Simulation summary

PBEsol on r2SCAN geometries gives Pt_Ru in a-Ru₇₂B₂₈ (mean of the per-site values) (remark: the same calculation in r2SCAN missed its lab check; a learned potential made the glass; some hops differ from the host atom's; sites were chosen for an easy hop of the host's atom) an activation energy of the vacancy hop relative to that of Ru itself (difference in barriers minus vacancy binding) of -0.50 eV.
PBEsol on r2SCAN geometries gives Pt on Ru's site in amorphous Ru70Ta30 (mean over sites) (remark: the same calculation in r2SCAN missed its lab check; a learned potential made the glass; sites were chosen for an easy hop of the host's atom) an activation energy of the vacancy hop relative to that of Ru itself (difference in barriers minus vacancy binding) of -0.29 eV.